1. CoAsO4 in P2/m: DFT-PBEsol (remark: doubtful: it includes the strain energy of another functional's geometry) E_f -1.1 eV atom⁻¹
2. tetragonal PtPd2W in I4/mmm: MS-B86bl (remark: doubtful: it includes the strain energy of another functional's geometry) E_f -0.2 eV atom⁻¹
3. tetragonal Sn2LaKO6 in P4/mmm, +1.2% [100] uniaxial strain: vdW-DF-cx CBM effective mass 0.16 m_0
4. tetragonal Ga3LiCa in I-4m2, -1.5% [100] uniaxial strain: DFT-r2SCAN average DOS within approximately ±0.2 eV of the Fermi level 0.338 states/eV per atom, elastic strain energy 1.253 meV atom⁻¹, tension-positive uniaxial stress -1.306 GPa
5. monoclinic AlPSe in P2_1/m: MACE-MPA-0+D3(BJ) (machine-learned potential) (remark: without LO-TO splitting) highest Γ-point phonon frequency 405 cm-1
6. tetragonal PtCoMnMg in P4_2/mmc: HSE12 theoretical electronic band gap 0.0 eV
7. monoclinic AuKPSe3 in C2/m, -1.2% [100] uniaxial strain: DFT-r2SCAN cell volume per atom 28 A^3/atom
8. orthorhombic Sc2GaN3 in Cmcm, Cmcm-ordered, unlike-pair fraction 67%: DFT-r2SCAN cell volume per atom 13 A^3/atom